Calculated properties

When MnLi4Cl6F (space group #119) is calculated with r2SCAN meta-GGA, the site magnetic moment (max.) is 3.66 μ_B, the saturation magnetization is 0.18 T and the magnetic energy difference ΔE = E_other − EFM (lowest-energy other order) is 5 meV per magnetic atom. When ScCuBaSe3 (space group #63) is calculated with r2SCAN meta-GGA, the V/N is 24.1 Å3/atom. We ran r²SCAN+rVV10 on Os3Re2Ta11Se2 (space group #99) and found that its V/N is 17.2 Å3/atom. When M-niobium pentoxide is calculated with r²SCAN+rVV10, the calculated bandgap energy is 1.93 eV. Measurements on Nb2O5 (amorphous) find a band gap of 3.4 eV. We ran r²SCAN+rVV10 on KSbS2 (space group #9) and found that its V/N is 27.8 Å3/atom. When Zr5Si3 (space group I4/mcm) is calculated with r2SCAN meta-GGA, the calculated density is 5.87 g cm⁻³, the energy above the convex hull of competing phases is 55 meV per atom, the E_coh is 6.14 eV atom⁻¹ and the density of states at the Fermi level is 0.81 per eV per atom. When Zr5Si3 (P63/mcm) is measured, the density is 6.04 g/cm³ (X-ray). We ran r2SCAN meta-GGA on Hf5Te4 (space group #87) and found that its shear modulus is 37 GPa and its modulus of elasticity in tension is 98 GPa. When sodium bismuth titanate (space group #36) is calculated with r²SCAN+rVV10, the formation energy is -2.69 eV atom⁻¹. When AlKPoTe (space group #24) is calculated with HSEsol, the formation energy is -0.77 eV atom⁻¹. We ran r²SCAN+U on K4Fe13O21 (space group C2/m) and found that its V/N is 12.6 Å3/atom. We ran r2SCAN meta-GGA on SmAgAs2 (space group Pnma) and found that its formation energy is -0.90 eV atom⁻¹. When BaSiB2O6 (space group P21/c) is calculated with r2SCAN meta-GGA, the calculated density is 4.05 g cm⁻³ and the E_coh is 6.55 eV atom⁻¹. We ran r2SCAN meta-GGA on CuGdAs2 (space group #11) and found that its site magnetic moment (max.) is 7.04 μ_B, its saturation magnetization is 0.00 T, its absolute spin polarisation at the Fermi level is 0.0 % and its magnetic energy difference ΔE = E_other − EFM (lowest-energy other order) is -6.4 meV per magnetic atom. When Co4P (space group #198) is calculated with r2SCAN meta-GGA, the formation energy is -0.14 eV atom⁻¹. When Y3C4S (space group Immm) is calculated with r2SCAN meta-GGA, the formation energy is -0.86 eV atom⁻¹. We ran r²SCAN+rVV10 on ZnBaCl4 (space group #52) and found that its calculated density is 3.41 g cm⁻³, its energy above the convex hull of competing phases is -4 meV per atom and its E_coh is 3.76 eV atom⁻¹. We ran r²SCAN+U on K2MnPdF6 (space group P4/mmm) and found that its total magnetic moment per atom is 0.00 μ_B/atom. We ran r2SCAN meta-GGA on ReHfSr2O6 (space group #14) and found that its calculated density is 8.04 g cm⁻³, its energy above the convex hull of competing phases is 38 meV per atom and its E_coh is 6.43 eV atom⁻¹. We ran DFT (PBE) on perovskite barium hafnium sulfide and found that its calculated density is 5.55 g cm⁻³, its energy above the convex hull of competing phases is -16 meV per atom and its E_coh is 5.35 eV atom⁻¹. We ran HSE06 hybrid DFT on LuBiGeWO8 (space group #82) and found that its calculated bandgap energy is 3.60 eV. When PtRe3Hf2 (space group #194) is calculated with r2SCAN meta-GGA, the formation energy is -0.55 eV atom⁻¹. We ran r²SCAN+rVV10 on sodium tetratungstate (space group #119) and found that its total magnetic moment per atom is 0.00 μ_B/atom. When strontium iodide (space group #84) is calculated with r²SCAN+rVV10, the calculated density is 2.83 g cm⁻³ and the E_coh is 3.50 eV atom⁻¹. In the lab, SrI2 (Pbca) shows a density of 4.55 g/cm³ and a cohesive energy of 3.23 eV per atom (heats of formation). We ran r2SCAN meta-GGA on AgLuSb2 (space group #129) and found that its bulk elastic modulus is 71 GPa.